Within r2SCAN+SOC, a (100) slab of zirconium tantalum silicide ZrTaSi (space group P4/nmm) (5.7 Å thin film) (remark: doubtful: it includes the strain energy of another functional's geometry) is found to have a specific surface energy of 2.55 J/m^2. The V_Se× defect (site 4 of 4) in Pt2SSe2Te (space group Pm) (24 atoms per supercell) was studied in HSE06+D3(BJ), where its density of electronic states g(E) within roughly 0.4 eV on either side of the Fermi level equals 0.239 states/eV per atom. HfSiC2 (space group P-4m2) was studied in MN12-SX, where its calculated widest gap in the density of states around EF equals 0.617 eV and its calculated HOMO-LUMO energy gap ΔEHL equals 0.617 eV. The Co_Ni defect (site 1 of 2) in intermetallic Ni2CuAl (space group I-4m2) (site fraction 1/16) was studied in OFR2 (remark: doubtful: it includes the strain energy of another functional's geometry), where its ΔE_sub equals 0.53 eV. Within HSE06, the intermetallic Au6AgIn2(100) surface (space group P4_2/mnm) (17.8 Å thin film) is found to have an electron work function of 4.43 eV. Within AM05, Pb6S5Te (space group C2/m) (remark: doubtful: it includes the strain energy of another functional's geometry) is found to have an enthalpy of formation of -0.52 eV per atom. In the lab, KCl (Fm-3m) shows a band gap of 8.7 eV (rock salt, mostly low-temperature values). potassium chloride was studied in PBE0, where its calculated electronic band gap equals 7.26 eV. The Bi_Te defect in palladium monotelluride (space group R3m) (doped with 16.7% bismuth) was studied in HSE06, where its density of electronic states g(E) within roughly 0.4 eV on either side of the Fermi level equals 0.287 states/eV per atom. the intermetallic Ti3Ir2In3(10-10) surface (space group P-62m) (6.3 Å thin film) was studied in HSE06, where its density of electronic states g(E) within roughly 0.2 eV on either side of the Fermi level equals 0.453 states/eV per atom. Within GW (G0W0 from r2SCAN), a 2D form of WSTe (space group Imm2) (thickness 1 layer) is found to have a calculated min. direct gap of 2.087 eV. Within GAM, the Y_Ti defect in NiAs-type titanium monoselenide (site fraction 1/18) is found to have a ΔE_sub of -0.42 eV. Within HSE06, Ge substituting for Sn in Sc5Sn3 (space group P63/mcm) (16.7% Ge) is found to have a density of electronic states g(E) within roughly 0.4 eV on either side of the Fermi level of 0.471 states/eV per atom. Measurements on undoped AgGaP2Se6 (β, trigonal) find a band gap of 1.91 eV. Within HSE06+D3(BJ), the Ge_Ga defect in AgGaP2Se6 (space group P-31c) (site fraction 1/4) is found to have a calculated widest gap in the density of states around EF of 0.805 eV and a calculated HOMO-LUMO energy gap ΔEHL of 0.000 eV. Within r2SCAN+SOC, the intermetallic Au4Ag3(110) surface (space group Immm) (11.7 Å thin film) (remark: doubtful: it includes the strain energy of another functional's geometry) is found to have a specific surface energy of 0.95 J/m^2. Within r²SCAN, a (110) film of Hf2Au3Cu (about 7 Å thick, with Hg for the outermost Au) (remark: doubtful: the run may have ended in a false, metastable or unconverged electronic or spin state) is found to have a total magnetic moment per atom of 0.16 μB/atom. Within r²SCAN, a (100) slab of palladium aluminum germanide Pd7AlGe2 (space group I4/mmm) (8.0 Å thin film) is found to have a specific surface energy of 1.36 J/m^2. The (11-20) surface of Cd3ZnS2Te2 (space group P3m1) (6.4 Å film) was studied in PBEsol+D3(BJ), where its calculated electronic band gap equals 1.80 eV. The Bi_Pt defect in Cu3Au-type TiPt3 (site fraction 1/24) was studied in r²SCAN, where its lattice parameter a equals 3.951 Å, its mean dopant-site bond length (CN = 12) equals 2.885 Å and its volume change per atom equals 2.348 %. Within r²SCAN, the Sn_As defect (site 2 of 4) in Ga6AlAs4Sb3 (space group P1) (site fraction 1/8) is found to have a ΔE_sub of 1.41 eV. Within optB86b-vdW, Ta12Os3Ru (space group I4/mmm) is found to have a density of electronic states g(E) within roughly 0.4 eV on either side of the Fermi level of 0.519 states/eV per atom and a mixing enthalpy with respect to P4/mmm Ta3Ru and P4/mmm Ta3Os of -0.868 meV atom⁻¹. the intermetallic Pd3AuIn(100) surface (space group Cmcm) (4.6 Å thin film) was studied in r²SCAN, where its specific surface energy equals 1.28 J/m^2. the tantalum chromium gallium carbide TaCrGaC (space group P-6m2) was studied in HSE06, where its density of electronic states g(E) within roughly 0.4 eV on either side of the Fermi level equals 0.288 states/eV per atom, its spin polarisation in the vicinity of the Fermi level equals 39.76 % and its highest spin moment of any atom equals 2.377 μB. Within PET-OMat-S (machine-learned potential), InGa4Bi (space group P6/mmm) (remark: doubtful: it relaxed to a cell whose proportions differ from the given one's by over 8%) is found to have a modulus of rigidity (Hill average) of 10.34 GPa, an aggregate Young's modulus Y (VRH) of 28.92 GPa, an elastic stiffness constant C11 of 77.17 GPa, an elastic stiffness constant C12 of 63.62 GPa, an elastic stiffness constant C13 of 20.89 GPa and an elastic stiffness constant C33 of 74.17 GPa. The Sn_Si defect in zinc metasilicate (space group Ibam) (doped with 8.33% tin) was studied in PBEsol, where its lattice parameter a equals 9.403 Å, its cell length b equals 10.96 Å, its length of lattice vector c equals 5.547 Å, its mean dopant-site bond length (CN = 4) equals 1.917 Å and its volume change per atom equals 2.040 %. The In_Cd defect (site 2 of 3) in ordered Zn0.5Cd0.5Te (space group P3m1) (doped with 11.1% indium) was studied in HSEsol (remark: doubtful), where its M_tot per cell equals 0.500 μB and its highest spin moment of any atom equals 0.129 μB. the titanium niobium carbide TiNb4C4 (space group I4/m) was studied in HSE06 (remark: doubtful: it includes the strain energy of another functional's geometry), where its enthalpy of formation equals -0.80 eV per atom. Within HISS+SOC, the CaZnSbH(11-20) surface (space group R-3m) (8.6 Å thin film) (remark: doubtful: it includes the strain energy of another functional's geometry) is found to have a specific surface energy of 0.52 J/m^2. Within MS2, Pd6AgAlGa (space group Fmm2) is found to have a density of electronic states g(E) within roughly 0.4 eV on either side of the Fermi level of 0.377 states/eV per atom. The Sn_Pd× defect in intermetallic Pt6PdSn (space group P4/mmm) (32-atom supercell, referenced to the pure elements) was studied in PBEsol (remark: doubtful), where its formation energy E_f equals -1.16 eV. Within AM05, the W_Hf defect in hafnium nickel silicide HfNi2Si2 (space group I4/mmm) (site fraction 1/9) is found to have a density of electronic states g(E) within roughly 0.4 eV on either side of the Fermi level of 0.529 states/eV per atom. Sr3PbCu2O6 (space group C2) was studied in MACE-MPA-0 (machine-learned potential), where its highest Γ-point phonon frequency of the simulation cell equals 476.8 1/cm. Within r2SCAN+rVV10, the palladium sulfide(101) surface (space group P4_2/mmc) (9.1 Å thin film) is found to have an ionization energy of 5.69 eV.